clean Mo(110), one impact of a neutral 15 eV Ar atom, impact along the surface normal, target point offset 0.1 Å from the highest Mo, initial lateral distances 0.10 Å to top Mo and 1.47 Å to subsurface Mo (2.1 Å deep), substrate temperature 0 K, at the time of maximum force on the incident particle by r2SCAN (remark: not checked against measurements; one trajectory, not a mean) → system potential energy measured from that of the unperturbed target and the free projectile 11.45 eV
Ti(HI)NI3 adsorbed on N/Ti-terminated TiN(100) by rev-vdW-DF2 → shortest Ti-N distance (adsorbate Ti, surface N) 2.08 Å, shortest Ti-Ti bond length at the adsorbate/surface interface 2.79 Å, shortest I-Ti distance (adsorbate I, surface Ti) 2.88 Å, shortest N-Ti distance (adsorbate N, surface Ti) 1.84 Å, d_max(Ti-I) within the adsorbate 3.20 Å, I–H bond length in the adsorbate 1.64 Å
InGaZnO₄ in a low-density amorphous state at 5.24 g/cm³, O atom (bonded to 2 In and 2 Zn; 2.65 Å from the defect) at interstitial H (charge -1; as H on metal; nearest metals In at 1.8 Å, Zn at 2.0 Å, Zn at 2.4 Å, Zn at 2.5 Å and In at 3.2 Å) by r2SCAN (remark: not checked against measurements; a learned potential made the glass; usually not the lowest form at this charge; without the cell's charged background, about 0.2 eV higher per unit of positive charge; with the core hole its sign may differ) → O 1s binding energy shift without final-state effects, relative to the O average in the defect-free film -0.02 eV, O 1s binding energy shift in the initial-state approximation, relative to the same atom without the defect -0.36 eV
Ga dangling bond (backed by three N) with added O near the interface of SiO2 on the polar faces of GaN, 0.6 Å into the GaN from its (0001) gallium-face interface with SiO₂ (interface 1) by TASK (remark: one site in one model; a metastable level in HSE06; a lower structure may be missing; the passivant also bonds to other atoms; a nearby site is lower; a lower state of another sort isn't counted; the same calculation in HSE06 missed its lab check) → Et − Ev (+1/0), GaN 0.06 eV